CsKPO$_{3}$F (space group Pnma) | r2SCAN | average distance from Cs to its 7 nearest neighbors 3.099 angstrom